| Crystal | Symmetry | Theory | Formation energy per atom [eV/atom] |
|---|---|---|---|
| Zr2NbN3 | P-3m1, No. 164 | GGA-PBEsol | -1.72 |